Crystal	Space group	Theory	Result
La₆As₂P₃S	C2/m	r2SCAN+rVV10	unscreened Drude ħω_p 2.88 eV; lowest unscreened intraband plasma energy over electric-field directions 2.79 eV; lowest plasmon energy ħω_pl 0.87 eV; optical transparency window width ΔE above the plasmon 0.33 eV; percentage of solar radiation absorbed by an opaque slab 68 %; VLT (10 nm film) 50 %
Hf₂SeS₂	Immm	r2SCAN meta-GGA	unscreened Drude ħω_p 4.84 eV; lowest unscreened intraband plasma energy over electric-field directions 2.78 eV; lowest plasmon energy ħω_pl 2.21 eV; optical transparency window width ΔE above the plasmon 0.16 eV; percentage of solar radiation absorbed by an opaque slab 49 %; VLT (10 nm film) 59 %
cubic K₂IrBr₆	-	r2SCAN+rVV10	unscreened Drude ħω_p 1.54 eV; lowest plasmon energy ħω_pl 0.74 eV; interband absorption onset energy 2.85 eV; optical transparency window width ΔE above the plasmon 2.11 eV; percentage of solar radiation absorbed by an opaque slab 86 %; VLT (10 nm film) 93 %
MgZrFe₄	F-43m	r2SCAN meta-GGA	unscreened Drude ħω_p 3.56 eV; lowest plasmon energy ħω_pl 15.16 eV; LSPR quality factor −ε′/ε″ (λ = 633 nm) 0.04; percentage of solar radiation absorbed by an opaque slab 39 %; VLT (10 nm film) 23 %; average interband contribution to Im(ε) in the 800–2500 nm range 48
La₂AuSn₃	Fmmm	r2SCAN meta-GGA	unscreened Drude ħω_p 2.70 eV; lowest unscreened intraband plasma energy over electric-field directions 2.30 eV; lowest plasmon energy ħω_pl 12.38 eV; LSPR quality factor −ε′/ε″ (λ = 633 nm) 0.07; percentage of solar radiation absorbed by an opaque slab 46 %; VLT (10 nm film) 29 %
Ca₂MgPd₃Ga₄	P-4m2	r2SCAN meta-GGA	unscreened Drude ħω_p 5.44 eV; lowest unscreened intraband plasma energy over electric-field directions 3.71 eV; lowest plasmon energy ħω_pl 12.67 eV; LSPR quality factor −ε′/ε″ (λ = 633 nm) 1.9; percentage of solar radiation absorbed by an opaque slab 24 %; VLT (10 nm film) 44 %
Cu3Zn5	Cmmm	r2SCAN meta-GGA	unscreened Drude ħω_p 9.28 eV; lowest unscreened intraband plasma energy over electric-field directions 9.21 eV; lowest plasmon energy ħω_pl 13.14 eV; LSPR quality factor −ε′/ε″ (λ = 633 nm) 0.21; percentage of solar radiation absorbed by an opaque slab 23 %; VLT (10 nm film) 29 %
ScIrB₄	Pbam	r2SCAN meta-GGA	unscreened Drude ħω_p 3.41 eV; lowest unscreened intraband plasma energy over electric-field directions 2.92 eV; lowest plasmon energy ħω_pl 23.02 eV; percentage of solar radiation absorbed by an opaque slab 52 %; VLT (10 nm film) 32 %; spectral width of the indefinite-permittivity range 0.00 eV
Ca₄Pd₃Sb₈	P-4m2	r2SCAN+rVV10	unscreened Drude ħω_p 4.59 eV; lowest unscreened intraband plasma energy over electric-field directions 1.65 eV; lowest plasmon energy ħω_pl 14.27 eV; LSPR quality factor −ε′/ε″ (λ = 633 nm) 1.4; percentage of solar radiation absorbed by an opaque slab 30 %; VLT (10 nm film) 46 %
TiAgAl₂	P4/mmm	r2SCAN meta-GGA	unscreened Drude ħω_p 4.41 eV; lowest unscreened intraband plasma energy over electric-field directions 4.29 eV; lowest plasmon energy ħω_pl 15.92 eV; percentage of solar radiation absorbed by an opaque slab 45 %; VLT (10 nm film) 22 %; spectral width of the indefinite-permittivity range 0.00 eV
ZrNi₄Au	F-43m	r2SCAN meta-GGA	unscreened Drude ħω_p 3.31 eV; LSPR quality factor −ε′/ε″ (λ = 633 nm) 0.46; percentage of solar radiation absorbed by an opaque slab 37 %; VLT (10 nm film) 24 %; average interband contribution to Im(ε) in the 800–2500 nm range 57
Mg₂TiPt₉	P4/mmm	r2SCAN meta-GGA	unscreened Drude ħω_p 4.82 eV; lowest unscreened intraband plasma energy over electric-field directions 4.35 eV; lowest plasmon energy ħω_pl 21.17 eV; LSPR quality factor −ε′/ε″ (λ = 633 nm) 0.00; percentage of solar radiation absorbed by an opaque slab 36 %; VLT (10 nm film) 11 %
Fe₆RhPt	P4/mmm	r2SCAN meta-GGA	unscreened Drude ħω_p 5.58 eV; lowest unscreened intraband plasma energy over electric-field directions 5.50 eV; LSPR quality factor −ε′/ε″ (λ = 633 nm) 0.21; percentage of solar radiation absorbed by an opaque slab 36 %; VLT (10 nm film) 23 %; spectral width of the indefinite-permittivity range 0.00 eV
LaCu₆Ge₂	P4/mmm	r2SCAN meta-GGA	unscreened Drude ħω_p 5.20 eV; lowest unscreened intraband plasma energy over electric-field directions 5.00 eV; lowest plasmon energy ħω_pl 14.12 eV; LSPR quality factor −ε′/ε″ (λ = 633 nm) 0.41; percentage of solar radiation absorbed by an opaque slab 36 %; VLT (10 nm film) 29 %
Mg₂Zr₂Pt₃	R3m	r2SCAN meta-GGA	unscreened Drude ħω_p 1.51 eV; lowest unscreened intraband plasma energy over electric-field directions 1.46 eV; lowest plasmon energy ħω_pl 13.44 eV; LSPR quality factor −ε′/ε″ (λ = 633 nm) 0.07; percentage of solar radiation absorbed by an opaque slab 42 %; VLT (10 nm film) 28 %
NbCu3	Pmmn	r2SCAN meta-GGA	unscreened Drude ħω_p 3.30 eV; lowest unscreened intraband plasma energy over electric-field directions 2.55 eV; lowest plasmon energy ħω_pl 14.72 eV; percentage of solar radiation absorbed by an opaque slab 44 %; VLT (10 nm film) 21 %; spectral width of the indefinite-permittivity range 0.00 eV
Mg₁₁Rh₂	I-43m	r2SCAN meta-GGA	unscreened Drude ħω_p 4.33 eV; lowest plasmon energy ħω_pl 11.81 eV; LSPR quality factor −ε′/ε″ (λ = 633 nm) 0.41; percentage of solar radiation absorbed by an opaque slab 32 %; VLT (10 nm film) 19 %; average interband contribution to Im(ε) in the 800–2500 nm range 34
Pt₂AgGe₄	C2/m	r2SCAN meta-GGA	unscreened Drude ħω_p 5.39 eV; lowest unscreened intraband plasma energy over electric-field directions 3.87 eV; lowest plasmon energy ħω_pl 16.41 eV; LSPR quality factor −ε′/ε″ (λ = 633 nm) 0.56; percentage of solar radiation absorbed by an opaque slab 35 %; VLT (10 nm film) 30 %
CsCmO₃	Pm-3m	r2SCAN meta-GGA	unscreened Drude ħω_p 2.45 eV; lowest plasmon energy ħω_pl 2.58 eV; optical transparency window width ΔE above the plasmon 0.00 eV; LSPR quality factor −ε′/ε″ (λ = 633 nm) 0.99; percentage of solar radiation absorbed by an opaque slab 54 %; VLT (10 nm film) 77 %
Sc₄AuSbO	Cmcm	r2SCAN meta-GGA	unscreened Drude ħω_p 1.62 eV; lowest unscreened intraband plasma energy over electric-field directions 1.13 eV; lowest plasmon energy ħω_pl 9.40 eV; LSPR quality factor −ε′/ε″ (λ = 633 nm) 0.21; percentage of solar radiation absorbed by an opaque slab 49 %; VLT (10 nm film) 41 %
La₂MgPd₄Sn₃	P-4m2	r2SCAN meta-GGA	unscreened Drude ħω_p 3.70 eV; lowest unscreened intraband plasma energy over electric-field directions 3.00 eV; lowest plasmon energy ħω_pl 11.51 eV; LSPR quality factor −ε′/ε″ (λ = 633 nm) 0.19; percentage of solar radiation absorbed by an opaque slab 42 %; VLT (10 nm film) 38 %
ScTaPd₆	P4/mmm	r2SCAN meta-GGA	unscreened Drude ħω_p 2.31 eV; lowest unscreened intraband plasma energy over electric-field directions 2.10 eV; lowest plasmon energy ħω_pl 9.34 eV; percentage of solar radiation absorbed by an opaque slab 42 %; VLT (10 nm film) 8 %; spectral width of the indefinite-permittivity range 0.00 eV
Pd₅CdAl₄	P4/mmm	r2SCAN meta-GGA	unscreened Drude ħω_p 7.36 eV; lowest unscreened intraband plasma energy over electric-field directions 6.87 eV; lowest plasmon energy ħω_pl 16.53 eV; LSPR quality factor −ε′/ε″ (λ = 633 nm) 2.5; percentage of solar radiation absorbed by an opaque slab 26 %; VLT (10 nm film) 63 %
Hf₂RhAu	P4/mmm	r2SCAN meta-GGA	unscreened Drude ħω_p 5.64 eV; lowest unscreened intraband plasma energy over electric-field directions 3.80 eV; lowest plasmon energy ħω_pl 12.41 eV; LSPR quality factor −ε′/ε″ (λ = 633 nm) 1.0; percentage of solar radiation absorbed by an opaque slab 36 %; VLT (10 nm film) 50 %
Ba₆In₂OF	Fm-3m	r2SCAN+rVV10	unscreened Drude ħω_p 2.29 eV; lowest plasmon energy ħω_pl 6.65 eV; LSPR quality factor −ε′/ε″ (λ = 633 nm) 0.07; percentage of solar radiation absorbed by an opaque slab 54 %; VLT (10 nm film) 42 %; average interband contribution to Im(ε) in the 800–2500 nm range 17
Mg₃Ga₃Sn	P6₃/m	r2SCAN meta-GGA	unscreened Drude ħω_p 5.77 eV; lowest unscreened intraband plasma energy over electric-field directions 5.31 eV; lowest plasmon energy ħω_pl 13.17 eV; LSPR quality factor −ε′/ε″ (λ = 633 nm) 1.2; percentage of solar radiation absorbed by an opaque slab 17 %; VLT (10 nm film) 10 %
PdGa₂	Cmce	r2SCAN meta-GGA	unscreened Drude ħω_p 6.46 eV; lowest unscreened intraband plasma energy over electric-field directions 4.75 eV; lowest plasmon energy ħω_pl 14.40 eV; LSPR quality factor −ε′/ε″ (λ = 633 nm) 0.85; percentage of solar radiation absorbed by an opaque slab 28 %; VLT (10 nm film) 30 %
La2YPt2AgIn3	Amm2	r2SCAN meta-GGA	unscreened Drude ħω_p 3.46 eV; lowest unscreened intraband plasma energy over electric-field directions 2.37 eV; lowest plasmon energy ħω_pl 12.02 eV; LSPR quality factor −ε′/ε″ (λ = 633 nm) 0.27; percentage of solar radiation absorbed by an opaque slab 42 %; VLT (10 nm film) 27 %
La3Ni4In4	Immm	r2SCAN meta-GGA	unscreened Drude ħω_p 3.24 eV; lowest unscreened intraband plasma energy over electric-field directions 2.52 eV; lowest plasmon energy ħω_pl 12.31 eV; percentage of solar radiation absorbed by an opaque slab 41 %; VLT (10 nm film) 20 %; spectral width of the indefinite-permittivity range 0.00 eV
Nb5Ga4	P63/mcm	r2SCAN meta-GGA	unscreened Drude ħω_p 2.62 eV; lowest unscreened intraband plasma energy over electric-field directions 2.43 eV; lowest plasmon energy ħω_pl 18.94 eV; LSPR quality factor −ε′/ε″ (λ = 633 nm) 0.03; percentage of solar radiation absorbed by an opaque slab 43 %; VLT (10 nm film) 23 %
BaYNiO₄	I4mm	r2SCAN+U	unscreened Drude ħω_p 1.84 eV; lowest unscreened intraband plasma energy over electric-field directions 0.68 eV; lowest plasmon energy ħω_pl 1.66 eV; optical transparency window width ΔE above the plasmon 0.00 eV; percentage of solar radiation absorbed by an opaque slab 77 %; VLT (10 nm film) 79 %
Ca3AuGa2	Cmmm	r2SCAN meta-GGA	unscreened Drude ħω_p 5.70 eV; lowest unscreened intraband plasma energy over electric-field directions 5.33 eV; lowest plasmon energy ħω_pl 11.40 eV; LSPR quality factor −ε′/ε″ (λ = 633 nm) 0.97; percentage of solar radiation absorbed by an opaque slab 30 %; VLT (10 nm film) 42 %